{"compound": "the reaction CCHCH2CHCCHCHC* + O* → CCHCHCHCCHCHC* + OH* on Pt(111)", "method": "RPBE//rev-vdW-DF2", "activation barrier from the separately adsorbed reactants [eV]": 1.44}
{"compound": "the reaction SiH3Cl* → SiH2Cl* + H* on Co/Si-terminated CoSi(100) precovered with 1.9 (Cp) per nm²", "system": "1.56 nm² cell", "method": "optB88-vdW//rev-vdW-DF2", "remark": "the same calculation in rev-vdW-DF2 missed its lab check on clean surfaces' barriers; the clean surface's value is doubtful; the clean surface's cell may differ in width", "energy of the transition state less that on the clean surface, both relative to the gas [eV]": -0.03}
{"compound": "amorphous mixed oxide of indium, gallium and zinc in the atomic proportions 4:1:1", "system": "O atom (bonded to 3 In and 1 Ga; 3.92 Å from the defect) at an O vacancy with one H 4.1 Å away (charge -1; as H on metal; the missing O was bonded to 3 In and 1 Ga; the metals nearest to the vacant site are In at 1.6 Å, In at 1.7 Å, In at 2.5 Å, In at 3.3 Å and In at 3.4 Å)", "method": "r²SCAN", "remark": "such values missed their lab check; a learned potential made the glass; it may ionize in a larger cell; metals trap two of the electrons, and in HSE06 such forms are almost never as stable as charge +1", "quadrupole coupling C_Q of ¹⁷O [MHz]": 3.84, "field-gradient asymmetry η": 0.41}
{"compound": "bare Cu2O(111) surface", "system": "O atom (bonded to C, and to 2 Cu of the surface) of intact adsorbed Mo(CO)6, θ = 0.81 nm⁻²", "method": "r2SCAN ΔSCF on r2SCAN+rVV10 geometries", "remark": "not checked against measurements; another termination may be more stable; the surface is metastable, as it has a lower form; partly dissociated, with a bond stretched by over 18%; includes a rearrangement of the slab; a bond of the surface opens; less sure, as electrons probably drifted into a level that the hole pulls down", "core-level O 1s binding-energy shift (relative to O bonded to C in gaseous hexacarbonylmolybdenum) [eV]": -3.32, "final-state (screening) part of the O 1s shift (relative to O bonded to C in gaseous hexacarbonylmolybdenum) [eV]": -2.07}